Computed values

| Formula | Case | Method | Remark | Principal ⁴³Ca hyperfine value (smallest in size) [MHz] | Principal ⁴³Ca hyperfine value (middle in size) [MHz] | Principal ⁴³Ca hyperfine value (largest in size) [MHz] |
|---|---|---|---|---|---|---|
| α-GaN | B–Ca complex (B<sub>Ga</sub>–Ca<sub>Ga</sub>), charge 0, spin 1/2, about Cs symmetry, nucleus: Ca with 4 N at 2.22 to 2.29 Å, part of the defect, 3.14 Å from the atom with the most spin | hybrid DFT (HSE06) | the isotropic part lacks core polarization | 0.27 | -0.29 | 0.34 |